DFT results

We ran transition-state theory on optB88-vdW//r2SCAN+rVV10 on the reaction Mo(cht)(CO)3 → Mo(cht)(CO)2* + CO (Mo(cht)(CO)3 = tricarbonyl(cycloheptatriene)molybdenum) at a full inhibitor layer of acetic acid (bound by AcOH + OH* → C2H3O2* + H2O; 3.4 per nm²), less one molecule per cell, on non-crystalline SiO₂ with 4.1 surface OH groups per square nanometer (10 Pa gas pressure, 1.45 nm² cell) (remark: not checked against measurements; from a constrained structure, not a true saddle; one patch of a glass that a learned potential made; the slab has a lower form; with estimated vibrations) and found that its lg(k/s⁻¹) for the reaction starting from the adsorbed state, 250 °C is -8.2.
We ran transition-state theory on rev-vdW-DF2//r2SCAN+rVV10 on the reaction Mo(C6H6)2 → C12H11Mo* + H* (by C-H scission, on the surface's metal atoms) at a full inhibitor layer of acetylacetone (enol) (bound by Hacac → C5H7O2* + ½ H2; 3.4 per nm²) on pristine (100) surface of TiN (10 Pa gas pressure, 1.78 nm² cell) (remark: not checked against measurements; from a constrained structure, not a true saddle; its electronic state is in doubt; with estimated vibrations) and found that its lg(k/s⁻¹) for the reaction starting from the adsorbed state, 250 °C is -38.0.
When the reaction HfCl4 → HfCl3* + Cl* on non-crystalline Al₂O₃ with 7.2 surface OH groups per square nanometer (10 Pa gas pressure, 1.11 nm² cell) is calculated with transition-state theory on ωB97M-V//r2SCAN+rVV10 (remark: r2SCAN+rVV10 missed its lab check on sticking probabilities; includes a surface proton's move; one patch of a glass that a learned potential made; other bonds change too; the slab has a lower form), the lg(k/s⁻¹) for the reaction starting from the adsorbed state, 250 °C is 11.0.
We ran transition-state theory on optB88-vdW//r2SCAN+rVV10 on the reaction [C4H10O3P]H* + Ru(EtCp)2 → [C4H10O3P]Ru(EtCp)* + EtCpH (Ru(EtCp)2 = bis(ethylcyclopentadienyl)ruthenium) at a full inhibitor layer of butylphosphonic acid (bound by BuPO3H2 → PC4H10O3* + ½ H2; 5.7 per nm²), less one molecule per cell, on Ru(0001) (clean surface) (10 Pa gas pressure, 1.57 nm² cell) (remark: not checked against measurements; from a constrained structure, not a true saddle; the reference layer relaxed to a lower form; with estimated vibrations) and found that its lg(k/s⁻¹) for the reaction starting from the adsorbed state, 250 °C is -22.3.
We ran transition-state theory on HSE06-D3(BJ)//r2SCAN+rVV10 on the reaction [C2H3O2]* + Ru(EtCp)2 → EtCp* + [C2H3O2]Ru(EtCp)* (Ru(EtCp)2 = bis(ethylcyclopentadienyl)ruthenium) at a full inhibitor layer of acetic acid (bound by AcOH + OH* → C2H3O2* + H2O; 6.7 per nm²), less one molecule per cell, on non-crystalline HfO₂ with 6.7 surface OH groups per square nanometer (10 Pa gas pressure, 1.19 nm² cell) (remark: not checked against measurements; from a constrained structure, not a true saddle; one patch of a glass that a learned potential made; with estimated vibrations) and found that its lg(k/s⁻¹) for the reaction starting from the adsorbed state, 250 °C is -34.3.
When the reaction MoO2Cl2 → MoO2Cl* + Cl* at a full inhibitor layer of acetic acid (bound by AcOH → C2H3O2* + ½ H2; 7.4 per nm²), less one molecule per cell, on bare W(110) (1.48 nm² cell, gas at 10 Pa) is calculated with transition-state theory on optB88-vdW//r2SCAN+rVV10 (remark: not checked against measurements; an unconfirmed saddle; the inhibitors move aside, over an unknown barrier; with estimated vibrations), the lg(k/s⁻¹) for the reaction starting from the adsorbed state, 400 °C is 0.9.
When the reaction Si2H6 → SiH2(SiH3)* + H* (opening one of the surface's Si-Ge bonds) on Si0.5Ge0.5(100)-(2×1), with one Cl on each dimer atom (1.22 nm² cell, gas at 10 Pa) is calculated with transition-state theory on optB88-vdW//r2SCAN+rVV10 (remark: r2SCAN+rVV10 missed its lab check on sticking probabilities; a lower path may exist; a lower, reacted state exists; one random arrangement of the alloy; with estimated vibrations), the lg(k/s⁻¹) for the reaction starting from the adsorbed state, 250 °C is -5.5.
We ran transition-state theory on optB88-vdW//r2SCAN+rVV10 on the reaction O-H* + Ru(tmm)(CO)3 → O-Ru(CO)3(tmm·H)* (Ru(tmm)(CO)3 = tricarbonyl(trimethylenemethane)ruthenium) at a full inhibitor layer of butylphosphonic acid (bound by BuPO3H2 + OH* → PC4H10O3* + H2O; 5.6 per nm²), less one molecule per cell, on Cu₂O(100) with 5.6 bridging OH/nm² (model of native copper oxide) (10 Pa gas pressure, 1.43 nm² cell) (remark: not checked against measurements; from a constrained structure, not a true saddle; the reference layer relaxed to a lower form; with estimated vibrations) and found that its lg(k/s⁻¹) for the reaction starting from the adsorbed state, 250 °C is -38.8.